DFT results

ScGaAl₂O₆ in Pm | SevenNet-0 (machine-learned potential) | formation energy: -2.82 eV atom⁻¹
antifluorite dilithium telluride | r2SCAN+D3(BJ) (remark: without LO-TO splitting) | top zone-centre optical mode: 314 cm^-1
HfTaCSi in R3m | PBE | formation energy: -0.55 eV atom⁻¹
B2 NiAl in Pm-3m | PET-OMat-S (machine-learned potential) | energy relative to the P213 phase: -16.90 meV per atom
Cs₂HfS₃ in P2₁/m, [001] axis strained by -2.25%, remaining dimensions unchanged | SevenNet-l3i5 (machine-learned potential) | E(ε) − E(0): 2.206 meV per atom | applied uniaxial stress (σ > 0 for tension): -1.050 GPa
Sn3S2Se4 in P-3m1 | GW (G₀W₀@PBE) | theoretical minimum direct band gap: 1.536 eV
HfTa in Cmmm | LAK | density of states within about 0.2 eV of the Fermi energy: 1.546 states/eV per atom | average vF: 4.054 10⁵ m/s
Hf2Nb3C2N3 in C2/m | PBEsol | mean atomic volume: 11.1 A^3/atom